{"compound": "Li4ZnGa2SnO8", "space_group": "P43212", "system": "interstitial H", "method": "the study of a defect in HSE06 (with r2SCAN+rVV10's lattice and size correction)", "formation energy of interstitial H⁺ at the valence-band top, from H2 gas, by HSE06 [eV]": -2.06}